Calculated properties

aqueous cleavage of the B-N bond of B(OH)2-NHBH2 (a cluster model of boron nitride) by HF2⁻, explicit solvation by 3 further H2O, 1 mol dm⁻³ etchant, by an associative mechanism by LC-ωPBE-D3(BJ)/SMD//B3LYP-D4 (remark: this method missed its lab check) → largest free energy barrier at 25 °C measured from the reactants or any preceding minimum 66.8 kJ/mol, log10 of the reaction rate per bond in 1/s from the Eyring equation at 25 °C with 1 M etchant 1.1
gas-phase reaction CCl4 → CCl3 + Cl by a collision-limit estimate on ωB97M(2)//PBE0-D3(BJ) (remark: not checked against measurements) → upper bound on log10(k∞/s⁻¹) at 200 °C -13.5, upper bound on log10(k∞/s⁻¹) at 300 °C -8.0, upper bound on log10(k∞/s⁻¹) at 400 °C -4.2